Computed values

| compound | space group | theory | volume [Å³ per atom] |
|---|---|---|---|
| B2AsP | I-42d | DFT-HSE06 | 13 |
| TiNbSbO6 | P21/c | DFT-r2SCAN | 12 |